{"compound": "amorphous SiO2 surface with 4.1 OH groups per nm²", "system": "band of the rock of CH2 bonded to C and N (mixed with the rock of CH3 bonded to C; one mode per cell) at the reacting site before the step (O)2Hf(NEtMe)2* + H2O → (O)2Hf(NEtMe)(OH)* + HNEtMe (earlier: Hf(NEtMe)4 binds at O-H and loses NEtMe as HNEtMe, then the grafted group loses NEtMe as HNEtMe to another O-H), 1.5 nm² surface cell", "method": "rev-vdW-DF2", "remark": "such values missed their lab check in r2SCAN+rVV10; one small patch, and a learned potential made the glass", "harmonic frequency [cm-1]": 775}